First-principles data

LaGaN (P4/nmm, #129), (111) facet / LDA / work function: 3.2 eV
BaMg30B42 (P-62m, #189) / r2SCAN / volume: 12 Å³ per atom
Li9RhPt6Al20 (C2/m, #12), (223) facet / r²SCAN+rVV10 / surface energy: 1.3 J/m²
La6(NH2)2As5 (C2/m, #12), (001) facet / r²SCAN+D4 / surface energy: 0.4 J/m²
wurtzite aluminium arsenide, (10-10) facet / r²SCAN+rVV10 / ionization potential: 5.6 eV [experiment: AlAs (F-43m): ionisation energy = 6 eV]
NaLiHfN2 (P3m1, #156) / r2SCAN / volume: 12 Å³ per atom
BaHf20Se12 (P2/m, #10) / r2SCAN / density: 10.53 g/cm³ / energy above competing phases: 48 meV/atom / cohesive energy: 5.86 eV/atom / states at Fermi level: 0.23 per eV per atom
Hf2Ta4Rh5Ir2Sb7 (P1, #1) / r2SCAN / volume: 21 Å³ per atom